Computed values

Within RPBE on rescaled rev-vdW-DF2 geometries, the Ag_Si defect 5.4 Å beneath the Sc-terminated (010) surface of ScSi (c < a < b setting) (remark: the same calculation in rev-vdW-DF2 missed its lab check on pure metals) is found to have a ΔE_sub (Ag from Ag(s), Si to Si(s)) of 1.71 eV.
The complex formed by H at an interstitial site and Y on the Zr site in HfZrO4 (hafnium zirconium oxide) in Pc, No. 7 (spin magnetic moments of 0 and 1 μB in charge states 0 and -1, respectively) was studied in DD-r2SCAN + one-dimensional multiphonon theory with HSE06 coupling (remark: one charge is never the lowest (negative U); from an extrapolated curve; such values missed their lab check badly, and real capture can be far faster), where its electron-capture cross section of the 0 charge state at 300 K, direct multiphonon process equals 4e-15 cm².
Within PBEsol, random substitution of nickel by vanadium in NiSi (nickel silicide) in Pnma, No. 62 (defect concentration 6% on the Ni sublattice, 3.1 per 100 sites overall, FM starting configuration) is found to have a rough proportion of the projected density of states (PDOS) at the Fermi energy due to nickel of 66 %, a rough proportion of the projected density of states (PDOS) at the Fermi energy due to silicon of 16 % and a rough proportion of the projected density of states (PDOS) at the Fermi energy due to vanadium of 18 %.
The reaction Zn-O + CH3OH → Zn-OCH3 + H-O of one molecule with one Zn-O bond in glassy InGaZnO4 (one scissile bond (1.97 Å, chosen for a low TS), attacked Zn center bound to 4 O, leaving-group O to 2 Zn and 2 In at 84°, 113° and 166° to the scissile bond) was studied in PBE0-D3(BJ) on r2SCAN+rVV10 geometries (remark: a learned potential made the glass), where its computed E_LUMO − E_HOMO at Γ for the starting cell without the molecule equals 3.34 eV, its computed reactant-state energy gap of the cell at the Gamma point (molecule alongside) equals 3.33 eV and its computed Γ–Γ gap of the periodic cell in the product configuration equals 3.39 eV.
Pt on Mo's site in Mo3Al in Pm-3n was studied in r2SCAN (remark: not checked against measurements), where its Pt impurity formation energy, referenced to bulk Pt and bulk Mo equals 0.31 eV.
Within r2SCAN molecular dynamics, one impact of a neutral 50 eV Ar atom on pristine (100) facet of MgO (incident along the normal, aimed at a point 0.1 Å from the middle of the widest gap between the top atoms, on a line that passes 1.40 Å from O at the top and 1.45 Å from Mg at the top, slab at 0 K, depths below the host's highest atom, negative above it) (remark: one trajectory, not a mean) is found to have a projectile–nearest-atom separation at 0.8 fs of 4.02 angstrom, a projectile–nearest-atom separation at 5 fs of 3.42 angstrom, a projectile–nearest-atom separation at 9.2 fs of 2.84 angstrom, a projectile–nearest-atom separation at 13.4 fs of 2.31 angstrom, a projectile–nearest-atom separation at 17.8 fs of 1.88 angstrom and a projectile–nearest-atom separation at 21.8 fs of 1.69 angstrom.
An O atom (neighbours Ga at 1.80 Å (which has 4 O), Ga at 1.81 Å (4 O), Zn at 1.94 Å (4 O); 2.79 Å from the defect) at an O vacancy (charge +2; the missing O was bonded to 2 Ga and 1 Zn; nearest metals Zn at 2.2 Å, Ga at 2.7 Å, Ga at 3.3 Å, Ga at 3.5 Å and Zn at 3.5 Å) in amorphous gallium zinc oxide with an atomic Ga:Zn ratio of 2:1 was studied in r2SCAN (remark: such values missed their lab check; a learned potential made the glass), where its C_Q(¹⁷O) equals 4.88 MHz and its asymmetry parameter of the nuclear quadrupole interaction equals 0.44.
Within HSE06 on r2SCAN geometries, an In atom (bonded to 6 O; 3.23 Å from the defect) at an O vacancy with one H 3.7 Å away (charge -1; as H on metal; the missing O was bonded to 4 In; the metals nearest to the vacant site are Ga at 1.7 Å, In at 1.7 Å, In at 1.8 Å, In at 3.2 Å and Zn at 3.6 Å) in amorphous In-Ga-Zn-O (In:Ga:Zn = 4:1:1) (remark: such values missed their lab check, which had only other elements; a learned potential made the glass; it may ionize in a larger cell; metals trap two of the electrons, and in HSE06 such forms are almost never as stable as charge +1) is found to have a ¹¹⁵In C_Q of -194 MHz.